Computed values

- reaction GaH2(AsH3)(g) + e⁻ → GaH2⁺(g) + AsH3(g) + 2e⁻: ωB97M-V//ωB97X-D3(BJ) (remark: not checked against measurements) thermochemical threshold Eth(0 K) 7.24 eV
- gas-phase ion-pair formation e⁻ + InPhCl2 → InCl2⁻ + Ph⁺ + e⁻: ωB97M-V//ωB97X-D3(BJ) (remark: not checked against measurements) thermochemical threshold Eth(0 K) 7.91 eV
- gas-phase ion-pair formation e⁻ + GeMe3(NHtBu) → GeMe3⁻ + NHtBu⁺ (rearranged) + e⁻: PBE0-D3(BJ)//ωB97X-D3(BJ) (remark: not checked against measurements) thermochemical threshold Eth(0 K) 7.21 eV
- WCl3(OH)⁺ + Cl + 2e⁻ channel in electron ionization of gaseous WCl4(OH): B2GP-PLYP-D3(BJ)//ωB97X-D3(BJ) (remark: not checked against measurements) thermochemical threshold Eth(0 K) 10.82 eV
- gas-phase dissociative ionization e⁻ + BMe(OEt) → BMe⁺ + OEt + 2 e⁻: PBE0-D3(BJ)//ωB97X-D3(BJ) (remark: not checked against measurements; a structure keeps a stray imaginary mode) thermochemical threshold Eth(0 K) 13.31 eV
- the gas-phase dissociative ionization e⁻ + HfCp(NH2)3 → HfCp(NH2)2⁺ + NH2 + 2 e⁻: PBE0-D3(BJ)//ωB97X-D3(BJ) (remark: not checked against measurements) thermochemical threshold Eth(0 K) 9.74 eV
- gas-phase dissociative attachment (e + B(SiH3)2 → SiH3 + B(SiH3)⁻): ωB97M-V//ωB97X-D3(BJ) (remark: not checked against measurements) thermochemical threshold Eth(0 K) 2.39 eV
- gas-phase dissociative ionization e⁻ + Ga(hfac) → Ga + hfac⁺ (rearranged) + 2 e⁻, hfac: hexafluoroacetylacetonato: PBE0-D3(BJ)//ωB97X-D3(BJ) (remark: not checked against measurements) thermochemical threshold Eth(0 K) 14.60 eV